At the r2SCAN level, Sr2AuZn4Ge3 (P-4m2) shows a C11 of 113 GPa, a C12 of 32.8 GPa, a C13 of 51.5 GPa, a C33 of 119 GPa, a C44 of 28.3 GPa and a C66 of 30.8 GPa.